Calculated properties

Compound & Space group & Case & Functional & Remark & Result \\
\hline
CuAl2 & I4/mcm & I trapped at a vacancy of Cu, I next to 3 Cu and 10 Al, one Al atom moved from its own site to a site of Cu & r²SCAN+rVV10 on rescaled r²SCAN geometries & not checked against measurements; the small cell strains the interstitial, raising its energy & vacancy trapping energy of interstitial iodine neglecting zero-point energy (positive when trapping is favorable) 2.22 eV; E$_b$(I–vacancy) for interstitial I (positive = bound, incl. r²SCAN ZPE) 2.23 eV \\
clean C54-TiSi$_2$(001) & - & Si atom (in Cl2HSi; bonded to H and 2 Cl, and to Si of the surface) of reacted SiHCl3 (split into Cl2HSi (on Si and Ti) and Cl (on Ti)), adsorbed at an areal density of 0.64/nm² & PBEsol ΔSCF on r²SCAN+rVV10 geometries & its lab check passed, but had no case like this; the thin slab distorts; the surface is metastable, as it has a lower form; other products may be lower & BE(Si 2p3/2) relative to the Fermi edge with single-line experimental calibration 101.60 eV; Si 2p3/2 binding energy shift relative to the substrate peak 2.44 eV \\